First-principles data

Within r2SCAN+rVV10, Ge0.4S0.6 glass (remark: a learned potential made the glass) is found to have an ε_∞ of 6.10 and a static relative permittivity of 11.1.
Within r2SCAN+rVV10, amorphous Zr61Nb39 oxide (remark: a learned potential made the glass) is found to have an ε_∞ of 4.87 and a static relative permittivity of 25.7.